Simulation summary

With evGW0@r²SCAN, we obtain for GaAgP2Se5S (space group P1, triclinic) a calculated energy band gap of 1.79 eV.

With DFT-PBEsol, we obtain for BaSrMg4As4 (barium strontium magnesium arsenide) (space group C2/m, monoclinic) a speed of sound (longitudinal, polycrystalline) of 4.920 km s⁻¹, an aggregate shear-wave velocity VS of 2.979 km s⁻¹ and a Debye temperature derived from elastic moduli of 332.8 K.

With DFT-PBEsol, we obtain for Cu3Mg3S4Te2 (space group P3m1, trigonal) a N(E) within ~0.4 eV of EF of 0.548 states/eV per atom.

Calculations on Ba2RuInO6 (space group Fm-3m) with DFT-r2SCAN (remark: not the ground state; doubtful) yield a direction-averaged hole mass mh (harmonic mean) of 2.219 mₑ.